Calculated properties

[transition-state theory on RPBE with PBEsol's prefactor] isolated Fe adatom at the B-type step (triangular microfacet) on Rh(111) (remark: the same calculation in r2SCAN+rVV10 missed its lab check on barriers; the prefactor is assumed, and may be tenfold off): per-path rate constant for interlayer exchange down the step at 25 °C = 2.5e+06 s⁻¹, per-path rate constant for interlayer exchange down the step at 100 °C = 4e+07 s⁻¹, per-path rate constant for interlayer exchange down the step at 250 °C = 9.8e+08 s⁻¹, per-path rate constant for interlayer exchange down the step at 400 °C = 5.8e+09 s⁻¹
[harmonic transition-state theory on RPBE//rev-vdW-DF2] elementary step Ir(hfac)(CO)2* → Ir(hfac)(CO)* + CO* on B-precovered Ir(111) (23.0 B/nm²), 1.61 nm² cell, hfac: hexafluoroacetylacetonate (remark: the surface itself rearranges; the layer rearranges into a higher form than its reference, and a lower one may exist; the layer has a lower arrangement that the search missed; the search may have missed a lower arrangement of the layer; may be too fast, as any rise to the separated fragments isn't counted): log₁₀ of the forward rate constant kf (s⁻¹) at 200 °C = 5.1, log₁₀ of the forward rate constant kf (s⁻¹) at 300 °C = 6.7, log₁₀ of the forward rate constant kf (s⁻¹) at 400 °C = 7.8
[DD-PBE0 on HSE06 geometries] wurtzite GaN (P63mc), Ca on Ga's site next to Mn on Ga's site, charge 0, spin 3/2, about Cs symmetry, nucleus: N with 1 Mn at 1.77 Å, 2 Ga at 1.97 Å and 1 Ca at 2.29 Å, 1.77 Å from the atom with the most spin: ¹⁴N isotropic hyperfine coupling constant = -3.88 MHz, nitrogen-14 anisotropic hyperfine parameter (A∥ − a)/2 = -1.47 MHz, quadrupolar coupling constant CQ for nitrogen-14 = 1.58 MHz, atomic spin population (Voronoi partitioning) = -0.065 electrons
[ωB97M-V/SMD//B3LYP-D4] the second transition state in the aqueous cleavage of the Si-Si bond of Si(OH)3-Si(SiH3)2GeH3 (a cluster model of SiGe) by OH⁻, 3 further explicit waters, etchant at 1 mol/L, associative path; at this point: Si-Si breaks: WBI(Si–Si_leaving) = 0.34, IAO net charge q(Si) of the central atom = 1.80 e, IAO partial charge of the leaving silicon atom = -0.40 e
[TASK on r²SCAN+rVV10 geometries] γ-InSe (R3m) with N on 2% of the Se sites (3.4×10²⁰ cm⁻³), bulk layered crystal, periodic array of neutral dopants, site beside 3 In (in its layer's lower half, along z), at the undoped r2SCAN+rVV10 lattice, site symmetry 3m, no spin-orbit coupling (remark: not checked against measurements; another form is close in energy, and other methods may prefer it; its carriers are neither clearly free nor bound; the valence band edge is ill-defined): doping-induced shift of the lowest level of the split valence band edge (minority spin) = -0.242 eV, minority-spin spectral weight of the lowest level of the split valence band edge = 40 %, doping-induced energy shift of the second-lowest VBM sublevel, minority spin = 0.222 eV, spectral weight of the 2nd-lowest sublevel of the split VB edge for minority spin = 57 %
[HSE06] indium nitride, Pd in an interstitial position (remark: an unsure finite-size correction; a lower state may be missing; less sure for a partly filled d or f shell; a charge may not be stable; this method missed its lab check): (2+/+) level relative to the valence band maximum = 0.25 eV, (2+/+) level's depth below the conduction band minimum = 0.43 eV
[HSE06 ΔSCF on r²SCAN geometries] amorphous In-Ga oxide (In:Ga = 1:5), Ga atom (with a share of the trapped electrons; neighbours O at 1.86, 1.90 and 1.99 Å; nearest metal Ga at 2.41 Å; 3.02 Å from the defect) at interstitial H (charge -1; as a hydroxyl; nearest metals Ga at 2.6 Å, Ga at 2.7 Å, Ga at 2.8 Å, Ga at 2.9 Å and Ga at 3.0 Å) (remark: not checked against measurements; a learned potential made the glass; metals trap two of the electrons, and in HSE06 such forms are almost never as stable as charge +1; includes a lasting rearrangement of the glass; without the cell's charged background, about 0.2 eV higher per unit of positive charge): EB(Ga 2p) − ⟨EB(Ga 2p, defect-free film)⟩ = -0.63 eV
[r²SCAN molecular dynamics] pristine (100) facet of MgO, one impact of a neutral 35 eV Ar atom, incidence 0° from the normal, target 0.1 Å from the outermost atom, O, straight path 0.09 Å from O at the top and 0.10 Å from Mg located 2.1 Å below the top, T_slab = 0 K, depth counted down from the host's highest atom, negative above (remark: the total energy wasn't well conserved; one trajectory, not a mean): projectile's kinetic energy 48.2 fs into the simulation = 0.54 eV, projectile's kinetic energy 78.8 fs into the simulation = 1.32 eV, projectile's kinetic energy 99.1 fs into the simulation = 2.49 eV, projectile's kinetic energy 116.6 fs into the simulation = 4.32 eV, projectile's kinetic energy 142.9 fs into the simulation = 5.38 eV, projectile's kinetic energy 155.7 fs into the simulation = 5.38 eV
[rev-vdW-DF2] pristine (110) facet of W, ordered monolayer of the sulfonic acid C18H38O3S (R-SO3H → RSO3* + ½ H2, R = octadecyl), 4.72 × 10¹⁴ molecules/cm², 1 per cell (remark: this kind of calculation missed its lab check; such tilts were far too large): chain tilt θt away from the perpendicular to the surface = 33 deg
[HSE06 ΔSCF on r²SCAN+rVV10 geometries] β-Si3N4(0001) termination carrying 6.0 NH2 + 6.0 NH per nm², N atom (in a molecule with no bond to the surface; bonded to 2 N; accepting an H bond from N) of intact adsorbed benzotriazole, areal coverage of 0.67 per square nanometer (remark: not checked against measurements): core-level N 1s binding-energy shift (relative to N bonded to 2 N in gaseous benzotriazole) = -1.69 eV
[HSE06] c-boron nitride, Mg incorporated on the B sublattice, charge 0, spin 1/2, about C3v symmetry, nucleus: Mg with 4 N at 1.82 to 1.87 Å, part of the defect, 1.87 Å from the atom with the most spin: CQ(²⁵Mg) = 17.4 MHz, EFG asymmetry parameter η = 0.00, atomic spin population (Voronoi partitioning) = 0.026 electrons, spin-up minus spin-down s occupation in the atom's PAW sphere = -0.004 electrons, p-orbital spin population in the atom's PAW sphere = 0.016 electrons, integrated d spin density inside the atomic PAW sphere = 0.010 electrons
[r²SCAN] amorphous In-Ga-Zn oxide (In:Ga:Zn = 1:3:6), O atom (bonded to 2 Ga and 1 Zn; 2.87 Å from the defect) (the higher in shift of 2 such) at an O vacancy holding one H (charge +1; as H on metal; the missing O was bonded to 1 Ga and 3 Zn; nearest metals Ga at 1.8 Å, Zn at 2.0 Å, Zn at 2.3 Å, Zn at 2.8 Å and Ga at 3.4 Å) (remark: not checked against measurements; a learned potential made the glass; without the cell's charged background, about 0.2 eV higher per unit of positive charge; with the core hole its sign may differ): initial-state chemical shift of the O 1s binding energy from its mean in the defect-free film = 0.51 eV, initial-state O 1s core-level binding energy shift relative to the same atom in the defect-free structure = 0.27 eV
[r²SCAN+rVV10] clean monoclinic HfO2(-111) slab, C atom (bonded to O and Co, and to O of the surface) of intact adsorbed CoCp(CO)2, areal coverage of 0.76 per square nanometer: internuclear distance of the carbon-oxygen bond = 1.29 angstrom, internuclear distance of the carbon-cobalt bond = 1.85 angstrom, C(adsorbate)-O(surface) bond distance = 1.34 angstrom, z coordinate relative to the highest non-hydrogen atom of the slab without adsorbate = 1.1 angstrom
[optB88-vdW//rev-vdW-DF2] the reaction SiH2I2* → SiHI2* + H* on Si-terminated IrSi(011) (axes b < a < c) precovered with 19.1 Ir per nm², 1.57 nm² cell (remark: the same calculation in rev-vdW-DF2 missed its lab check on clean surfaces' barriers; the saddle has no imaginary mode on a rigid slab; the surface itself rearranges; the clean surface's value is doubtful): ΔETS relative to the clean surface (gas-phase reference for both) = -0.61 eV
[binary-encounter-Bethe (BEB) theory on G0W0 levels//ωB97X-D3(BJ)] gaseous La(CF3)2, name: bis(trifluoromethyl)lanthanum (remark: not checked against measurements): kiz (Maxwellian, Te = 2 eV) = 1.5e-15 m³/s, kiz (Maxwellian, Te = 3 eV) = 6.2e-15 m³/s, kiz (Maxwellian, Te = 5 eV) = 2.5e-14 m³/s, kiz (Maxwellian, Te = 10 eV) = 1.1e-13 m³/s
[r²SCAN] near-interface oxygen vacancy in a-HfO2/a-Al2O3, 0.9 Å from interface 1 in a-Al2O3, coordinated by 2 Al and 1 Hf, EF at the a-HfO2 VBM, chemical potential referenced to O2 molecules (remark: one site in one model; not checked against measurements): formation energy, charge state +1 = 4.27 eV, formation energy, charge state 0 = 6.93 eV